Task: estimate the RPBE result for a Si dangling bond (backed by two Si and one O) near the interface of SiO2 on Si(001) (1.2 Å into the Si from interface 1, total charge 0, reaction: Si-H + HCl → Si-Cl + H2) (remark: one path at one site in one model; not checked against measurements).
Answer: energy of the transition state relative to the neutral passivated site alone and HCl in the gas 2.09 eV, energy of the final state relative to the neutral passivated site alone and HCl in the gas -0.23 eV and reaction energy from separated reactants to separated products -0.32 eV